Formula & Case & Theory & Remark & Electron affinity (EA) based on the bulk conduction band edge, on the face with positive polarisation charge [eV] & E_ea relative to the bulk conduction-band edge (negatively polarised face) [eV] \\
\hline
free-standing Hf0.5Zr0.5O2 slab (parent phase: polar orthorhombic Pca21, orientation: (101), cation layers: 8) & bare slab strained biaxially to -3%, with c as the polar axis and Hf planes alternating with Zr planes & one-shot HSE06 on r2SCAN+rVV10 orbitals and geometries & not checked against measurements; it may have no barrier to the lower form; only metastable; the k-mesh can miss a band edge & 0.49 & 2.99 \\